## amorphous InGaZnO_x (In/Ga/Zn molar ratio 5/1/6), O atom (neighbours Zn at 1.96 Å (which has 4 O), In at 2.10 Å (4 O), In at 2.16 Å (6 O), Ga at 2.19 Å (5 O); 3.34 Å from the defect) at an O vacancy (charge +1; the missing O was bonded to 1 In and 3 Zn; nearest metals Zn at 1.8 Å, In at 2.0 Å, Zn at 2.5 Å, Zn at 2.8 Å and Zn at 3.7 Å)
r²SCAN results
remark: a learned potential made the glass; it may ionize in a larger cell; this form is never the stable one in HSE06
site-projected s spin magnetisation (PAW sphere): 0.007 electrons
p component of the local spin magnetization in the PAW sphere: 0.100 electrons

## amorphous In-Ga-Zn oxide (In:Ga:Zn = 2:1:2), O atom (neighbours Ga at 1.90 Å (which has 5 O), Ga at 1.92 Å (4 O), Zn at 2.11 Å (4 O), Zn at 2.22 Å (5 O); H at 2.15 Å; 2.15 Å from the defect) at interstitial H (charge 0; as H on metal; nearest metals Zn at 1.7 Å, Ga at 2.0 Å, In at 2.9 Å, In at 3.0 Å and Ga at 3.2 Å)
r²SCAN results
remark: a learned potential made the glass; the structure isn't a minimum in HSE06; this form is never the stable one in HSE06
site-projected s spin magnetisation (PAW sphere): 0.004 electrons
p component of the local spin magnetization in the PAW sphere: 0.119 electrons

## amorphous InGaZnO_x (In/Ga/Zn molar ratio 1/2/1), Zn atom (neighbours O at 1.95, 2.03 and 2.04 Å; H at 1.73 Å; nearest metal Zn at 2.81 Å; 1.73 Å from the defect) at an O vacancy holding one H (charge 0; as H on metal; the missing O was bonded to 1 In and 2 Zn; nearest metals Zn at 1.8 Å, Zn at 1.8 Å, In at 2.6 Å, Ga at 3.3 Å and Ga at 3.7 Å)
r²SCAN results
remark: a learned potential made the glass; this form is never the stable one in HSE06
site-projected s spin magnetisation (PAW sphere): -0.002 electrons
p component of the local spin magnetization in the PAW sphere: 0.001 electrons
l = 2 spin population in the atom's PAW augmentation sphere: 0.006 electrons

## amorphous ternary oxide containing gallium and zinc in a mole ratio of 5 to 1, Ga atom (neighbours O at 1.82, 1.83 and 1.84 Å; nearest metal Ga at 2.80 Å; 1.68 Å from the defect) at an O vacancy holding one H (charge 0; as H on metal; the missing O was bonded to 2 Ga and 1 Zn; nearest metals Ga at 1.7 Å, Ga at 1.8 Å, Zn at 2.4 Å, Ga at 2.9 Å and Ga at 3.1 Å)
r²SCAN results
remark: a learned potential made the glass; this form is never the stable one in HSE06
site-projected s spin magnetisation (PAW sphere): 0.029 electrons
p component of the local spin magnetization in the PAW sphere: 0.069 electrons
l = 2 spin population in the atom's PAW augmentation sphere: 0.021 electrons